DFT results

CaPd₂As₂ in I4/mmm, No. 139, neutral vacant palladium site, supercell size: 25 atoms, reference: pure elements
functional: DFT-PBEsol
formation energy: 0.70 eV